1. monoclinic HfNi in P2_1/m: vdW-DF-cx N(E) within ~0.2 eV of EF 0.620 states/eV per atom, mean magnitude of the group velocity on the Fermi surface 3.109 10⁵ m/s
2. tetragonal LiNiP in P4/nmm: WC N(E) within ~0.2 eV of EF 0.672 states/eV per atom
3. Hf3Se2 in I4/mmm, +1.5% uniaxial strain along [110]: HSE06+D3(BJ) N(E) within ~0.2 eV of EF 0.265 states/eV per atom, strain energy 4.240 meV atom⁻¹, uniaxial stress σ (positive in tension) 4.462 GPa
4. tetragonal CuFe2Ni3 in P4/mmm: PBEsol N(E) within ~0.2 eV of EF 0.748 states/eV per atom, spin polarization near the Fermi level -37.38 %, G_VRH 92.34 GPa, Young's modulus E in the Hill approximation 240.4 GPa, elastic modulus C11 357.3 GPa, elastic modulus C12 72.15 GPa
5. CoPt4Ni in P4/mmm, +2.25% uniaxial strain along [100], other dimensions held: PBEsol N(E) within ~0.2 eV of EF 1.230 states/eV per atom, spin polarization near the Fermi level -47.48 %, largest local spin magnetic moment μ_spin 2.025 μB, strain energy 9.405 meV atom⁻¹, uniaxial stress σ (positive in tension) 9.250 GPa
6. monoclinic Al4GaInPd4 in C2/m, uniaxially strained by -3% along [001]: r2SCAN N(E) within ~0.2 eV of EF 0.236 states/eV per atom, strain energy 7.390 meV atom⁻¹, uniaxial stress σ (positive in tension) -4.836 GPa
7. rhombohedral CuF6Pt in R-3: rVV10 N(E) within ~0.2 eV of EF 0.677 states/eV per atom, spin polarization near the Fermi level -99.98 %, largest local spin magnetic moment μ_spin 0.684 μB
8. HfZr2N in Immm: rev-vdW-DF2 N(E) within ~0.2 eV of EF 0.571 states/eV per atom, mean magnitude of the group velocity on the Fermi surface 3.707 10⁵ m/s
9. tetragonal AsO2Sc2 in I4/mmm: WC N(E) within ~0.2 eV of EF 0.131 states/eV per atom
10. trigonal C2Si2TaV3 in P3m1, with the lattice vectors of TaV3Ga2C2: HISS N(E) within ~0.2 eV of EF 0.305 states/eV per atom
11. V2TaSn in Cmcm, -1.5% biaxial strain in the (001) plane: revTPSS N(E) within ~0.2 eV of EF 0.869 states/eV per atom
12. tetragonal AuBa2La in P4/mmm: r2SCAN+SOC N(E) within ~0.2 eV of EF 1.375 states/eV per atom, mean magnitude of the group velocity on the Fermi surface 2.929 10⁵ m/s